formula; case; theory; remark; work function change upon coating [eV]
(111) face of bare silver; ordered monolayer of the alcohol C4H10O (R-OH → RO* + ½ H2, R = butyl), grafting density 3.97 molecules/nm², 2 per simulation cell; rev-vdW-DF2; "this kind of calculation missed its lab check; such changes were mostly too negative"; -0.78
bare Ir(111); ordered monolayer of the sulfonic acid C8H18O3S (R-SO3H → RSO3* + ½ H2, R = octyl), 5.24 molecules per nm², 1 per cell; r2SCAN+rVV10 on rev-vdW-DF2 geometries; "this kind of calculation missed its lab check; such changes were mostly too negative"; -3.56